Calculated properties

Formula & Space group & Method & Remark & Formation energy [eV per atom] \\
\hline
Sc2Co2Zn & Immm & AM05 & doubtful: it includes the strain energy of another functional's geometry & -0.32 \\